Simulation summary

At the HISS level, a regular Si-Si bond with added H and OH near the interface of SiO2 on Si(001) (0.2 Å into the amorphous SiO2 from interface 2) (remark: one site in one model; a lower structure may be missing; its depth differs with its charge; not checked against measurements) shows a ΔE_rxn for passivation against H2 and O2 molecules at a mid-gap E_F of Si (negative exothermic) of -2.91 eV and a passivation reaction energy (negative if exothermic) from H2O (Fermi level at mid-gap of Si) of -0.16 eV. According to r²SCAN, an O vacancy with added OH near the interface of SiO2 on Si0.75Ge0.25(001) strained to Si (0.3 Å into the Si0.75Ge0.25 from interface 1) (remark: one site in one model; a lower structure may be missing; not checked against measurements) has a passivation reaction energy (exothermic negative), exchanging atoms with H2 and O2 gas molecules, Fermi level at mid-gap of Si0.75Ge0.25 of -3.75 eV and a passivation energy using H2O, liberating 1/2 H2, negative when exothermic, with E_F at gap centre of Si0.75Ge0.25 of -1.26 eV.